DFT results

Task: estimate the GW (G₀W₀@PBE) result for zinc-blende CdTe (F-43m).
Answer: calculated minimum vertical band gap 1.321 eV
Measurements on CdTe (F-43m) find a band gap of 1.44 eV (cubic, direct).